## Ni8YLaCa2 (R3m, #160)
DFT-r2SCAN results
ρ: 7.04 g/cm^3
cohesive energy Ec: 4.35 eV/atom
DOS at the Fermi level: 0.966 per eV per atom

## Ni4Th2La2K (Immm, #71)
r2SCAN+rVV10 results
ρ: 7.12 g/cm^3
signed distance to the hull of all other phases (positive above): 67 meV/atom
cohesive energy Ec: 4.85 eV/atom
DOS at the Fermi level: 0.77 per eV per atom

## TiZnLa2O6 (Fm-3m, #225)
DFT-r2SCAN results
ρ: 6.66 g/cm^3
signed distance to the hull of all other phases (positive above): 90 meV/atom
cohesive energy Ec: 6.29 eV/atom

## RbMg(CO3)F (P-62m)
DFT-r2SCAN results
ρ: 3.40 g/cm^3
signed distance to the hull of all other phases (positive above): -12 meV/atom
cohesive energy Ec: 5.23 eV/atom

## LaIrAl (Pnma)
DFT-PBE results
ρ: 9.35 g/cm^3
signed distance to the hull of all other phases (positive above): -56 meV/atom
cohesive energy Ec: 5.82 eV/atom
DOS at the Fermi level: 0.66 per eV per atom

## CdLa2Se4 (P2/c, #13)
r2SCAN+rVV10 results
ρ: 5.32 g/cm^3
cohesive energy Ec: 4.72 eV/atom
expt.: CdLa2Se4 (Th3P4 type, I-43d): density = 6.63 g/cm³

## SrAl2Ge2 (P-3m1)
r2SCAN+rVV10 results
ρ: 4.16 g/cm^3
signed distance to the hull of all other phases (positive above): -128 meV/atom
cohesive energy Ec: 4.00 eV/atom
DOS at the Fermi level: 0.06 per eV per atom

## Pd8H (F-43m, #216)
DFT-r2SCAN results
ρ: 11.44 g/cm^3
cohesive energy Ec: 3.91 eV/atom
DOS at the Fermi level: 1.329 per eV per atom